Crystal, System, Theory, Remark, Result
"slab model of the monoclinic Hf₀.₅Zr₀.₅O₂ (100) surface (P21/c, free-standing, 6 cation layers)", "alternating Hf/Zr layers, NH substituted for O at 1 site(s) per 27 Å² cell on each side", r²SCAN+rVV10, not checked against measurements, "surface formation energy (mean of both faces, relative to the crystal and free NH3 and H2O at 0 K) 2.74 J/m²; E_rel w.r.t. bulk monoclinic P21/c, NH₃(g) and H₂O(g) at 0 K 782.8 meV per cation; energy per O-to-NH exchange on the clean film by reaction with NH₃ and loss of H₂O (products minus reactants) 1.162 eV"
vacuum-separated ZrO₂ (010) slab containing 4 cation planes and constructed from the non-centrosymmetric orthorhombic structure (space group Pca2_1), "polar c axis, coverage of 2 H₂O per 27 Å² on each face", r²SCAN+rVV10, this method missed its lab check; it may have no barrier to the lower form; only metastable, "surface formation energy (mean of both faces, relative to the crystal and free H2O at 0 K) -0.13 J/m²; ΔE per adsorbed H₂O with respect to the clean film (negative when adsorption is favored) -1.843 eV"
freestanding (101)-oriented tetragonal HfO₂ (P42/nmc) thin film with a thickness of 10 cation layers, "bare slab, Miller indices for a 3.6 × 3.6 × 5.2 Å cell", one-shot HSE06 on r²SCAN+rVV10 orbitals and geometries, not checked against measurements, "surface formation energy (mean of both faces) 1.20 J/m²; ΔE_tot w.r.t. the bulk P21/c phase 322.4 meV per cation; bulk energy difference ΔE, parent phase minus monoclinic (P21/c) phase 155.5 meV per cation"